When Y<sub>3</sub>NiHfN<sub>5</sub> [C2/m, monoclinic] is calculated with r²SCAN, the mass per unit volume is 7.52 g/cm3, the formation energy with respect to competing phases is 42 meV/atom and the cohesion energy is 6.31 eV/atom.

When Hf2Ta3Sn4 [Fmmm] (no spin) is calculated with r²SCAN, the mass per unit volume is 11.93 g/cm3, the cohesion energy is 5.64 eV/atom and the electronic density of states at the Fermi level N(E<sub>F</sub>) is 0.268 per eV per atom.

When Fe<sub>4</sub>Co<sub>3</sub>Al [P4/mbm, tetragonal] is calculated with r²SCAN, the mass per unit volume is 7.73 g/cm3, the formation energy with respect to competing phases is 34 meV/atom, the cohesion energy is 4.78 eV/atom and the electronic density of states at the Fermi level N(E<sub>F</sub>) is 0.45 per eV per atom.

We ran r²SCAN on RbLi6Ni2N3 [R-3m] and found that its mass per unit volume is 3.32 g/cm3 and its cohesion energy is 3.16 eV/atom.